{"formula": "a-HfO2 slab with 6.7 surface OH per nm²", "case": "reaction O-H* + Hf(NMe2)4 → O-Hf(NMe2)3* + HNMe2 (Hf(NMe2)4 = tetrakis(dimethylamido)hafnium) at a full inhibitor layer of bis(dimethylamino)dimethylsilane (bound by SiMe2(NMe2)2 + H* → SiC4H12N* + C2H7N; 1.7 per nm²), 1.19 nm² cell, gas at 10 Pa", "xc": "transition-state theory on rev-vdW-DF2//r2SCAN+rVV10", "remark": "not checked against measurements; from a constrained structure, not a true saddle; includes a rearrangement of the surface; one patch of a glass that a learned potential made; the top may be a constrained point on the way into the layer; with estimated vibrations", "log10 of the site-normalized net reaction rate in s⁻¹ at 150 °C, with competing channels neglected": -13.5, "log10 of the site-normalized net reaction rate in s⁻¹ at 250 °C, with competing channels neglected": -12.3, "log10 of the site-normalized net reaction rate in s⁻¹ at 350 °C, with competing channels neglected": -11.4}